PBE+D3(BJ) gives TiSSe (P-6m2) (on the lattice of MoSSe) a mean NN distance of 2.444 angstrom and a mean bond length between the Ti site and its 6 nearest neighbours of 2.459 angstrom.

PBEsol predicts that molybdenum mononitride (P6₃/mmc) (remark: without LO-TO splitting) has a top zone-centre optical mode of 612 cm-1.

PET-OMat-S (machine-learned potential) gives Ge₃NiPt (P3m1) an elastic stiffness constant C11 of 120.9 GPa, an elastic stiffness constant C12 of 107.2 GPa, an elastic stiffness constant C13 of 78.47 GPa, an elastic stiffness constant C33 of 107.6 GPa and an elastic stiffness constant C44 of -13.51 GPa.

MACE-MPA-0 (machine-learned potential) predicts that AlBGa₄N₆ (Cm) (remark: without LO-TO splitting) has a top zone-centre optical mode of 861 cm-1.

LDA gives Al₂NbRu₄Ti (R3̄m) (biaxial ε_∥ = +0.5%, (0001) plane) a DOS within ~0.2 eV of E_F of 0.553 states/eV per atom.

rigid-ion Morse (force field) predicts that MgO₂Zn (I4₁/amd) (uniaxial strain ε = +1% along [100]) has an E_strain of 0.672 meV/atom and a stress along the uniaxial loading direction (positive for tension) of 2.272 GPa.

PBE gives BiGaNi₂ (Pmn2₁) (uniaxial strain ε = +0.75% along [001]) a largest Bi–ligand distance in the first coordination shell of 3.451 angstrom and an average transverse strain of -0.309 %.

revPBE predicts that Al₂MoN₄W (P3m1) (remark: doubtful: it includes the strain energy of another functional's geometry) has an enthalpy of formation of -0.4 eV/atom.

GW (G₀W₀@PBEsol) gives CuPt-ordered AsIn₂P (biaxial ε_∥ = +2%, (0001) plane) (remark: doubtful: the gap is so narrow that the bands may be crossed or inverted) a calculated direct gap E_g,dir of 0.099 eV.

LDA gives CaI₆Pb₂ (P3m1) a conduction-band effective mass of 0.31 mₑ.

BLYP predicts that L12-ordered AgAu₃ (biaxial ε_∥ = +1%, (001) plane) has a V/N of 20 Å3/atom.

PBEsol predicts that Cd3Be3S5Se (P3m1) (+2% uniaxial strain along [0001]) has a conduction-band effective mass of 0.22 mₑ.